DFT results

crystal & case & theory & remark & ¹⁷O quadrupolar coupling constant C_Q [MHz] \\
\hline
amorphous InGaZnO4 (cooled at 270 K/ps) & O atom (bonded to 1 In, 1 Ga and 1 Zn; 2.76 Å from the defect) at an O vacancy holding one H (charge -1; as H on metal; the missing O was bonded to 2 In and 1 Ga; nearest metals Zn at 1.5 Å, In at 1.9 Å, Zn at 2.1 Å, Zn at 2.6 Å and Ga at 3.0 Å) & HSE06 on r2SCAN geometries & such values missed their lab check; a learned potential made the glass; metals trap two of the electrons, and in HSE06 such forms are almost never as stable as charge +1; includes a lasting rearrangement of the glass & 6.37 \\